{"formula": "rhombohedral MgTlP", "sg": "#166", "xc": "DFT-HSE06", "calculated Eg (monolayer) [eV]": 1.71}
{"formula": "monoclinic AgCrBr4", "sg": "#10", "xc": "DFT-HSE06", "calculated Eg (monolayer) [eV]": 1.58}
{"formula": "Zn2(SeO3)Cl2", "sg": "P21/c", "xc": "DFT-HSE06", "calculated Eg (monolayer) [eV]": 5.93}
{"formula": "triclinic C2H7GdO8S", "sg": "#2", "xc": "r²SCAN+rVV10", "calculated Eg (monolayer) [eV]": 4.69, "calculated minimum spin-conserving direct band gap of the monolayer [eV]": 4.74}
{"formula": "monoclinic BiGa2AlSe6", "sg": "#15", "xc": "DFT-HSE06", "calculated Eg (monolayer) [eV]": 2.35}
{"formula": "VS2", "sg": "P63/mmc", "case": "layer: kind 1 of 2", "xc": "DFT-HSE06", "calculated Eg (monolayer) [eV]": 0.58}
{"formula": "triclinic C26H22Bi2Br6S4", "sg": "#2", "xc": "DFT-HSE06", "calculated Eg (monolayer) [eV]": 2.65}
{"formula": "C28H22Cd3O20P4", "sg": "P-1", "xc": "DFT-HSE06", "calculated Eg (monolayer) [eV]": 4.58}
{"formula": "monoclinic BaV2F12", "sg": "#5", "xc": "DFT-HSE06", "calculated Eg (monolayer) [eV]": 5.00}
{"formula": "monoclinic NbSe3", "sg": "#11", "xc": "r²SCAN+rVV10", "calculated Eg (monolayer) [eV]": 0.00}
{"formula": "hexagonal TlSbO3", "sg": "#182", "xc": "DFT-HSE06", "calculated Eg (monolayer) [eV]": 4.09}
{"formula": "InRuF6", "sg": "C2/m", "xc": "DFT-HSE06", "calculated Eg (monolayer) [eV]": 2.88}
{"formula": "triclinic C22H18CuEr2N2O18", "sg": "#2", "xc": "DFT-HSE06", "remark": "4f levels left out", "calculated Eg (monolayer) [eV]": 4.03}
{"formula": "monoclinic Y2OBr3", "sg": "#12", "xc": "DFT-HSE06", "calculated Eg (monolayer) [eV]": 1.71}
{"formula": "monoclinic VTe2", "sg": "#12", "xc": "r²SCAN+rVV10", "calculated Eg (monolayer) [eV]": 0.00}
{"formula": "monoclinic TaMoS4", "sg": "#8", "xc": "DFT-HSE06", "calculated Eg (monolayer) [eV]": 0.69}